r²SCAN gives CuLa3Zn (Cmcm, orthorhombic) a mean Bader basin volume (La) of 28.6 Å³, a mean Bader basin volume (Cu) of 26.5 Å³ and a mean Bader basin volume (Zn) of 27.3 Å³.
r²SCAN+rVV10 predicts that As2GaLiRb2 (Ibam, orthorhombic) has a mean Bader basin volume (Rb) of 29.3 Å³, a mean Bader basin volume (Li) of 4.0 Å³, a mean Bader basin volume (Ga) of 16.2 Å³ and a mean Bader basin volume (As) of 40.1 Å³.
r²SCAN predicts that Au2ScY (P4/mmm, tetragonal) has a mean Bader basin volume (Y) of 15.7 Å³, a mean Bader basin volume (Sc) of 11.0 Å³ and a mean Bader basin volume (Au) of 28.9 Å³.
r²SCAN+rVV10 predicts that Ba8F2OP4 (I4/mmm, tetragonal) has a mean Bader basin volume (Ba) of 28.0 Å³, a mean Bader basin volume (P) of 45.8 Å³, a mean Bader basin volume (O) of 15.1 Å³ and a mean Bader basin volume (F) of 12.8 Å³.
r²SCAN+rVV10 predicts that Br2IPbRb (P4/mbm, tetragonal) has a mean Bader basin volume (Rb) of 32.8 Å³, a mean Bader basin volume (Pb) of 24.8 Å³, a mean Bader basin volume (I) of 56.5 Å³ and a mean Bader basin volume (Br) of 42.6 Å³.
r²SCAN gives iron thiogallate (I-4, tetragonal) a mean Bader basin volume (Fe) of 13.4 Å³, a mean Bader basin volume (Ga) of 12.5 Å³ and a mean Bader basin volume (S) of 27.5 Å³.
r²SCAN+rVV10 predicts that BaBi2SSc2 (P4/mmm, tetragonal) has a mean Bader basin volume (Ba) of 30.5 Å³, a mean Bader basin volume (Sc) of 12.2 Å³, a mean Bader basin volume (Bi) of 45.6 Å³ and a mean Bader basin volume (S) of 26.8 Å³.
r²SCAN gives CaPdGa2Al4 (P4/mmm) a mean Bader basin volume (Ca) of 14.4 Å³, a mean Bader basin volume (Pd) of 34.4 Å³, a mean Bader basin volume (Ga) of 29.5 Å³ and a mean Bader basin volume (Al) of 10.1 Å³.
r²SCAN predicts that Ag5Au5Zn2 (C2/m, monoclinic) has a mean Bader basin volume (Ag) of 16.1 Å³, a mean Bader basin volume (Au) of 19.5 Å³ and a mean Bader basin volume (Zn) of 12.1 Å³.
r²SCAN predicts that InNb14Ta (P4/mmm, tetragonal) has a mean Bader basin volume (Ta) of 19.0 Å³, a mean Bader basin volume (Nb) of 17.9 Å³ and a mean Bader basin volume (In) of 21.7 Å³.
r²SCAN predicts that Ca2Ir2Ni (Immm, orthorhombic) has a mean Bader basin volume (Ca) of 13.6 Å³, a mean Bader basin volume (Ni) of 18.2 Å³ and a mean Bader basin volume (Ir) of 26.5 Å³.
r²SCAN gives Co4NbTa (F-43m, cubic) a mean Bader basin volume (Ta) of 14.8 Å³, a mean Bader basin volume (Nb) of 14.2 Å³ and a mean Bader basin volume (Co) of 12.1 Å³.
r²SCAN+rVV10 gives CsK2S4Sb (I-42m, tetragonal) a mean Bader basin volume (Cs) of 41.3 Å³, a mean Bader basin volume (K) of 23.3 Å³, a mean Bader basin volume (Sb) of 19.3 Å³ and a mean Bader basin volume (S) of 40.7 Å³.
r²SCAN+rVV10 gives S2Se4Ta3 (P3m1, trigonal) a mean Bader basin volume (Ta) of 13.5 Å³, a mean Bader basin volume (Se) of 26.7 Å³ and a mean Bader basin volume (S) of 25.5 Å³.
r²SCAN predicts that La6CuSn2 (P-62m) has a mean Bader basin volume (La) of 28.7 Å³, a mean Bader basin volume (Cu) of 29.0 Å³ and a mean Bader basin volume (Sn) of 42.0 Å³.
r²SCAN predicts that Au10CaSr (Pmmm, orthorhombic) has a mean Bader basin volume (Sr) of 18.9 Å³, a mean Bader basin volume (Ca) of 14.9 Å³ and a mean Bader basin volume (Au) of 21.8 Å³.
r²SCAN gives B4Rh4Sc (P42/nmc, tetragonal) a mean Bader basin volume (Sc) of 10.6 Å³, a mean Bader basin volume (Rh) of 15.0 Å³ and a mean Bader basin volume (B) of 7.7 Å³.
r²SCAN+rVV10 predicts that C14H13F3O5 (P-1, triclinic) has a mean Bader basin volume (C) of 8.1 Å³, a mean Bader basin volume (H) of 6.1 Å³, a mean Bader basin volume (O) of 14.7 Å³ and a mean Bader basin volume (F) of 15.1 Å³.
r²SCAN predicts that Er2GaNi2 (Immm, orthorhombic) has a mean Bader basin volume (Er) of 16.3 Å³, a mean Bader basin volume (Ni) of 17.9 Å³ and a mean Bader basin volume (Ga) of 20.0 Å³.
r²SCAN+rVV10 predicts that baylissite (K2Mg(CO3)2·4H2O) has a mean Bader basin volume (K) of 19.2 Å³, a mean Bader basin volume (Mg) of 4.6 Å³, a mean Bader basin volume (H) of 1.6 Å³, a mean Bader basin volume (C) of 3.4 Å³ and a mean Bader basin volume (O) of 16.6 Å³.
r²SCAN gives Au2Si2Y5 (Cmce, orthorhombic) a mean Bader basin volume (Y) of 16.7 Å³, a mean Bader basin volume (Au) of 36.6 Å³ and a mean Bader basin volume (Si) of 30.4 Å³.
r²SCAN gives AlAuCaGa (C2/m, monoclinic) a mean Bader basin volume (Ca) of 13.5 Å³, a mean Bader basin volume (Au) of 30.9 Å³, a mean Bader basin volume (Ga) of 19.9 Å³ and a mean Bader basin volume (Al) of 14.6 Å³.
r²SCAN gives GeLiO5Ta (C2/c, monoclinic) a mean Bader basin volume (Li) of 3.4 Å³, a mean Bader basin volume (Ge) of 7.9 Å³, a mean Bader basin volume (Ta) of 8.9 Å³ and a mean Bader basin volume (O) of 16.0 Å³.
r²SCAN gives Cu5Mn (Cmmm, orthorhombic) a mean Bader basin volume (Mn) of 11.1 Å³ and a mean Bader basin volume (Cu) of 12.2 Å³.